Calculated properties

According to SevenNet-l3i5 (machine-learned potential), a neutral O vacancy (site 3 of 3) in Sr2Zn3O5 in Immm (50-atom cell, from the pure elements) has a formation energy of 3.62 eV. At the HSE06 hybrid DFT level, a neutral vacant In site (6-fold site) in CdInGaO4 in Cm (28-atom supercell, elemental reference states) (remark: doubtful: it includes the strain energy of another functional's geometry) shows a formation energy of 9.23 eV. At the r2SCAN meta-GGA level, a neutral interstitial H atom in cubic CuCr2O4 (28-atom supercell, elemental reference states) shows a formation energy of -0.10 eV. According to HSE06+D3(BJ), a neutral Sb-on-S antisite in SbSBr in C2/m (36-atom supercell, elemental reference states) (remark: doubtful: it includes the strain energy of another functional's geometry) has a formation energy of 1.94 eV. According to r2SCAN meta-GGA, a neutral vacant Se site (next to 3 Cd and 1 Mg) in MgCd4S3Se2 in P1 (30-atom supercell, elemental reference states) has a formation energy of 3.17 eV. According to HSE06 hybrid DFT, a neutral vacant Ni site (4-fold site) in Ca2NbNi3As4 in P-4m2 (30-atom supercell, elemental reference states) (remark: doubtful: it includes the strain energy of another functional's geometry) has a formation energy of 1.28 eV. At the HSE06 hybrid DFT level, a neutral Sb-on-In antisite in In2Ga2Al3Sb7 in Imm2 (28-atom supercell, elemental reference states) shows a formation energy of 1.81 eV. At the DFT (PBEsol) level, a neutral As-on-Al antisite in ordered In0.75Al0.25As in I-42m (40-atom supercell, elemental reference states) (remark: doubtful) shows a formation energy of 2.04 eV. At the DFT (PBEsol) level, a neutral vacant Pt site (site 3 of 5) in Y3Pt12Ga in P4/mmm (32-atom supercell, elemental reference states) shows a formation energy of 1.96 eV. At the HSE06 hybrid DFT level, a neutral vacant O site (site 1 of 5) in Sc2Zn2O5 in R3m (36-atom supercell, elemental reference states) (remark: doubtful: it includes the strain energy of another functional's geometry) shows a formation energy of 6.10 eV. According to DFT (PBEsol), a neutral vacant Mo site in VMoF6 in R-3 (32-atom supercell, elemental reference states) (remark: doubtful: two programs disagree under PBEsol) has a formation energy of 0.42 eV. According to r²SCAN-L, a neutral Ru-on-Ag antisite in Ru2CoAgAl4 in R-3m (32-atom supercell, elemental reference states) (remark: doubtful: it includes the strain energy of another functional's geometry) has a formation energy of -2.46 eV.